First-principles data

[r2SCAN+rVV10 with HSE06 band edges] Fm-3m RbBr(100) on Pm-3m CsPbF3(100): barrier height for holes going from RbBr to CsPbF3 = -1.54 eV, barrier height for electrons going from CsPbF3 to RbBr = 1.06 eV
[r2SCAN+rVV10 with HSE06 band edges] cadmium sulfide (10-10) [P63mc]/barium zirconate (100) [Pm-3m]: barrier height for holes going from CdS to BaZrO3 = 0.629 eV, barrier height for electrons going from BaZrO3 to CdS = -1.86 eV
[r2SCAN+rVV10 with HSE06 band edges] strontium sulfide (100) [Fm-3m]/strontium titanate (110) [Pm-3m], fit 2: barrier height for holes going from SrS to SrTiO3 = 1.36 eV, barrier height for electrons going from SrTiO3 to SrS = 1.44 eV
[r2SCAN+rVV10 with HSE06 band edges] Fm-3m SrF2(110) on C2/m MgV2O6(001): barrier height for holes going from SrF2 to MgV2O6 = -2.21 eV, barrier height for electrons going from MgV2O6 to SrF2 = 2.88 eV